{"formula": "Co3W", "sg": "I4/mmm, No. 139", "xc": "DFT (PBEsol)", "calculated energy gap [eV]": 0.0}
{"formula": "KAgF6", "sg": "R-3m", "case": "at 6 GPa", "xc": "DD-RSH-CAM", "calculated energy gap [eV]": 5.7}
{"formula": "Pd2SrZr", "sg": "P4/mmm, No. 123", "xc": "DFT (PBEsol)", "calculated energy gap [eV]": 0.0}
{"formula": "AgAl2AsTe2", "sg": "I-4m2, No. 119", "xc": "HSE06 hybrid DFT", "calculated energy gap [eV]": 1.7}
{"formula": "BeCd2ZnS4", "sg": "R3m", "case": "+1.2% uniaxial strain along [11-20]", "xc": "optB86b-vdW", "calculated energy gap [eV]": 1.5}
{"formula": "Mg2GeSe4", "sg": "I-42m", "xc": "HSE06 hybrid DFT", "calculated energy gap [eV]": 3.1, "expt.": "Mg2GeSe4 (orthorhombic, Pnma): band gap = 2.02 eV (single crystal)"}
{"formula": "Cu3PTe4", "sg": "P-43m, No. 215", "xc": "HSE03", "calculated energy gap [eV]": 0.0}
{"formula": "NaCdAs", "sg": "F-43m", "xc": "rSCAN", "calculated energy gap [eV]": 0.0}